Crystal & System & Method & Remark & ΔE_strain relative to the unstrained structure [meV per formula unit] & Mean in-plane stress σ_∥ (tension positive) [GPa] \\
\hline
perovskite BaTiO3 & (001) film at +3% biaxial strain, space group Amm2 & DFT (PBEsol) & not checked against measurements & 40.8 & 3.5 \\